DFT results

formula	symmetry	case	functional	remark	result
RhSi	P2$_1$3, cubic	freestanding nanowire (growth direction [111], diameter 0.45 nm), 10 atoms/cell, cell formula Rh$_5$Si$_5$, 300 K, I ∥ wire axis	DFT (r2SCAN)	not checked against measurements; partly reconstructed from the ideal cut; very sensitive to the Fermi level	ballistic conductance at E − E$_F$ = -0.2 eV 0.184 G₀; ballistic conductance at E − E$_F$ = -0.1 eV 1.42 G₀; ballistic conductance at E − E$_F$ = +0.1 eV 1.74 G₀; ballistic conductance at E − E$_F$ = +0.2 eV 2.01 G₀
CoSi	P2$_1$3, cubic	freestanding nanowire (growth direction [110], diameter 0.55 nm), 14 atoms/cell, cell formula Co$_7$Si$_7$, 300 K, I ∥ wire axis	PBEsol on rescaled r²SCAN geometries	not checked against measurements; partly reconstructed from the ideal cut; very sensitive to the Fermi level	ballistic conductance at E − E$_F$ = -0.2 eV 1.66 G₀; ballistic conductance at E − E$_F$ = -0.1 eV 2.03 G₀; ballistic conductance at E − E$_F$ = +0.1 eV 1.25 G₀; ballistic conductance at E − E$_F$ = +0.2 eV 0.999 G₀
NbAs	I4$_1$md, tetragonal	freestanding nanowire (growth direction [110], diameter 0.61 nm), 8 atoms/cell, cell formula Nb$_4$As$_4$, 300 K, I ∥ wire axis	DFT (r2SCAN)	not checked against measurements; partly reconstructed from the ideal cut	G$_{ball}$ 3.00 G₀; ballistic electrical conductance divided by cross-section area 0.804 ×10¹⁵ S/m²; ballistic conductance per unit area normalised by its bulk value 14.3; relative conductivity σ/σ$_{bulk}$ (constant-τ approximation, same τ for both) 28.4
MoSi$_2$	I4/mmm, tetragonal	freestanding nanowire (growth direction [001], diameter 0.63 nm), 18 atoms/cell, cell formula Mo$_6$Si$_{12}$, 300 K, I ∥ wire axis	DFT (r2SCAN)	not checked against measurements; another spin state competes	ballistic conductance at E − E$_F$ = -0.2 eV 3.59 G₀; ballistic conductance at E − E$_F$ = -0.1 eV 4.48 G₀; ballistic conductance at E − E$_F$ = +0.1 eV 3.00 G₀; ballistic conductance at E − E$_F$ = +0.2 eV 2.53 G₀
AlIr	Pm$\bar{3}$m, cubic	freestanding nanowire (growth direction [100], diameter 0.83 nm), 12 atoms/cell, cell formula Al$_6$Ir$_6$, 300 K, I ∥ wire axis	PBEsol + non-self-consistent spin-orbit coupling on rescaled r²SCAN geometries	not checked against measurements	ballistic conductance at E − E$_F$ = -0.2 eV 6.43 G₀; ballistic conductance at E − E$_F$ = -0.1 eV 6.11 G₀; ballistic conductance at E − E$_F$ = +0.1 eV 5.22 G₀; ballistic conductance at E − E$_F$ = +0.2 eV 5.04 G₀
Al	Fm$\bar{3}$m, cubic	freestanding nanowire (growth direction [100], diameter 1.51 nm), temperature 300 K, axial current flow, 45 atoms in the 1D unit cell	PBEsol on rescaled r²SCAN geometries	not checked against measurements	ballistic conductance at E − E$_F$ = -0.2 eV 27.5 G₀; ballistic conductance at E − E$_F$ = -0.1 eV 28.8 G₀; ballistic conductance at E − E$_F$ = +0.1 eV 29.4 G₀; ballistic conductance at E − E$_F$ = +0.2 eV 30.2 G₀
RuSi	Pm$\bar{3}$m, cubic	freestanding nanowire (growth direction [111], diameter 0.56 nm), 10 atoms/cell, cell formula Ru$_5$Si$_5$, 300 K, I ∥ wire axis	DFT (r2SCAN)	not checked against measurements; magnetic here, unlike the bulk, perhaps spuriously	G$_{ball}$ 1.57 G₀; ballistic electrical conductance divided by cross-section area 0.495 ×10¹⁵ S/m²; ballistic conductance per unit area normalised by its bulk value 1.14; relative conductivity σ/σ$_{bulk}$ (constant-τ approximation, same τ for both) 0.396; majority-spin fraction of the ballistic conductance 68 %
WSi$_2$	I4/mmm, tetragonal	freestanding nanowire (growth direction [100], diameter 0.8 nm), 12 atoms/cell, cell formula W$_4$Si$_8$, 300 K, I ∥ wire axis	RPBE on rescaled r²SCAN geometries	not checked against measurements	ballistic conductance at E − E$_F$ = -0.2 eV 4.53 G₀; ballistic conductance at E − E$_F$ = -0.1 eV 3.10 G₀; ballistic conductance at E − E$_F$ = +0.1 eV 3.86 G₀; ballistic conductance at E − E$_F$ = +0.2 eV 2.84 G₀
AlNi	Pm$\bar{3}$m, cubic	freestanding nanowire (growth direction [111], diameter 0.65 nm), 14 atoms/cell, cell formula Al$_7$Ni$_7$, 300 K, I ∥ wire axis	DFT (r2SCAN)	not checked against measurements	ballistic conductance at E − E$_F$ = -0.2 eV 4.88 G₀; ballistic conductance at E − E$_F$ = -0.1 eV 4.98 G₀; ballistic conductance at E − E$_F$ = +0.1 eV 5.77 G₀; ballistic conductance at E − E$_F$ = +0.2 eV 6.87 G₀
TaN	P$\bar{6}$m2, hexagonal	freestanding nanowire (growth direction [2$\bar{1}$$\bar{1}$0], diameter 0.75 nm), 12 atoms/cell, cell formula Ta$_6$N$_6$, 300 K, I ∥ wire axis	DFT (r2SCAN)	not checked against measurements; magnetic here, unlike the bulk, perhaps spuriously; functionals differ widely on its moments	ballistic conductance at E − E$_F$ = -0.2 eV 2.23 G₀; ballistic conductance at E − E$_F$ = -0.1 eV 2.64 G₀; ballistic conductance at E − E$_F$ = +0.1 eV 3.61 G₀; ballistic conductance at E − E$_F$ = +0.2 eV 3.60 G₀
Pd$_2$Si	P$\bar{6}$2m, hexagonal	freestanding nanowire (growth direction [2$\bar{1}$$\bar{1}$0], diameter 0.58 nm), 12 atoms/cell, cell formula Pd$_8$Si$_4$, 300 K, I ∥ wire axis	PBEsol on rescaled r²SCAN geometries	not checked against measurements; partly reconstructed from the ideal cut; gapped, so only thermal carriers conduct and the value is very unsure	G$_{ball}$ 1.23 G₀; ballistic electrical conductance divided by cross-section area 0.369 ×10¹⁵ S/m²; ballistic conductance per unit area normalised by its bulk value 1.05; relative conductivity σ/σ$_{bulk}$ (constant-τ approximation, same τ for both) 0.449
NbP	I41md	free-standing 0.78 nm diameter [100] nanowire, 10 atoms per repeat, as Nb5P5, 300 K, current along the wire	PBEsol on rescaled r²SCAN geometries	not checked against measurements	G$_{ball}$ 3.32 G₀; ballistic electrical conductance divided by cross-section area 0.545 ×10¹⁵ S/m²; ballistic conductance per unit area normalised by its bulk value 8.45; relative conductivity σ/σ$_{bulk}$ (constant-τ approximation, same τ for both) 7.26